First-principles data

Within DFT (PBE), CsYTi2O6 (P4/mmm) is found to have a density ρ of 5.503 g cm⁻³, a ⟨d_NN⟩ of 2.119 angstrom, a cell parameter a of 3.997 angstrom, a lattice parameter c of 7.812 angstrom and a ⟨d⟩ from the Y site to its 12 NNs of 2.662 angstrom. Within r²SCAN+D3(BJ), spinel Y2CdS4 (Fd-3m) (-0.5% biaxial strain in the (001) plane) is found to have a calculated bandgap energy of 1.57 eV. Within r2SCAN meta-GGA, Au9HgSn2 (C2) is found to have a distance from tin to the closest atom in its first coordination shell of 2.889 angstrom and a longest center-to-vertex distance in the Sn coordination polyhedron of 3.156 angstrom. Within DFT (PBE), RbVCl3 (P63/mmc) (remark: doubtful) is found to have a directionally averaged hole effective mass (harmonic mean) of 2.407 mₑ. L12 Ni3Au was studied in revPBE, where its DOS within ~0.2 eV of E_F equals 1.700 states/eV per atom, its spin polarization P close to the Fermi level equals -79.61 % and its highest spin moment of any atom equals 0.513 Bohr magnetons. Sn (Fm-3m) was studied in MACE-MPA-0 (machine-learned potential), where its compression modulus equals 51 GPa. Experiment gives Sn (I41/amd) a bulk modulus of 52 GPa (polycrystal, annealed, commercial purity). Mg2CdZn2O5 (R3m) was studied in DFT (PBE), where its electron effective mass m* equals 0.20 mₑ. Within DFT-LDA, ScAlO3 (Cm) is found to have a calculated bandgap energy of 3.89 eV. Ga4TeSe2S (P3m1) was studied in GW (G₀W₀@PBEsol), where its calculated lowest direct band-gap energy E_dir equals 1.308 eV. K4ZnP2 (C2221) (+3% isotropic strain within the (001) plane) was studied in PET-OMAD-S+D3(BJ) (machine-learned potential), where its energy difference ΔE with respect to the unstrained lattice equals 7.093 meV per atom and its average in-plane normal stress (+ tensile, − compressive) equals 1.278 GPa. Au3Cd (Pm-3m) (at p = 6 GPa) was studied in vdW-DF-C09, where its lowest optical phonon frequency at Γ (imaginary shown as negative) equals 95.25 cm^-1. VCo2Ge (Fm-3m) was studied in SevenNet-0 (machine-learned potential), where its mean atomic volume equals 12.1 Å^3/atom. Within DFT (PBE), Li3Al2Bi2 (C2/m) is found to have a heat of formation of -0.20 eV atom⁻¹. HfZr2GeO8 (Pmm2) was studied in HSEsol, where its calculated bandgap energy equals 2.20 eV. GeSi9C2 (P3m1) (+1.5% isotropic strain within the (0001) plane) was studied in r2SCAN meta-GGA, where its DOS within ~0.4 eV of E_F equals 0.062 states/eV per atom. Cu3N (Pm-3m) was studied in DFT (PBEsol), where its lowest optical phonon frequency at Γ (imaginary shown as negative) equals 89.14 cm^-1.